Simulation summary

The Si_In defect in B₂CaInO₆ (R3̄, #148) (1 of 4 replaced) was studied in HISS, where its N(E) within ~0.4 eV of E_F equals 0.341 states/eV per atom. The neutral Mg_P defect in BaMg₂P₂ (I4/mmm, #139) (calculated in a cell of 45 atoms) was studied in v2-sregTM, where its calculated widest band gap in the vicinity of the Fermi level equals 0.752 eV and its calculated occupied-unoccupied gap equals 0.000 eV. Within PBEsol, FeB-type LaSi(001) (12.0 Å slab) is found to have a N(E) within ~0.2 eV of E_F of 0.940 states/eV per atom. A neutral In-on-Sc antisite (site 2 of 2) in Sc3InAl2N6 (C2/m) (36-atom cell, from the pure elements) was studied in AM05 (remark: doubtful: it includes the strain energy of another functional's geometry), where its formation energy equals 4.7 eV. Measurements on Pd4Te (primitive cubic) find a density of 11.4 g/cm³ (pycnometry). Within PBEsol, Pd₄Te (Fdd2, #43) is found to have an a of 9.612 Å, a b of 13.24 Å, a length of lattice vector c of 5.040 Å, a ρ of 11.46 g cm⁻³, an average nearest-neighbor distance of 2.644 Å and a min. internuclear distance of 2.643 Å. The neutral V_Si defect (site 4 of 4) in C₅NbSi₄ (P3m1, #156) (calculated in a cell of 70 atoms) was studied in r2SCAN, where its N(E) within ~0.4 eV of E_F equals 0.280 states/eV per atom. Within HSE12s, the neutral Ag_Pd defect (site 1 of 4) in Ag₂Pd₉Sc (P4/mmm, #123) (calculated in a cell of 24 atoms) is found to have a N(E) within ~0.4 eV of E_F of 0.505 states/eV per atom. Within r2SCAN, the neutral Nb_V defect (next to 1 V) in Nb₃Sn₂V₄ (P3̄m1, #164) (calculated in a cell of 36 atoms) (remark: doubtful: the cells may be in different spin or electronic states, so their differences needn't come from the stated change) is found to have a N(E) within ~0.4 eV of E_F of 0.625 states/eV per atom, a DOS spin polarization near E_F of -1.92 %, a net spin magnetisation per cell of 0.759 μ_B and a maximum spin magnetic moment on a single atom of 2.066 μ_B.